Computed values

a-HfO$_2$ with a surface OH coverage of 6.7 per nm², reaction HfCl4 → HfCl3* + Cl* at a full inhibitor layer of HCOOH (bound by HCOOH + OH* → CHO2* + H2O; 6.7 per nm²), slab cell with a surface area of 1.19 nm² by optB88-vdW//r2SCAN+rVV10 (remark: not checked against measurements; one patch of a glass that a learned potential made; other bonds change too) => reaction energy with the products still adsorbed, referenced to the separated reactants 0.24 eV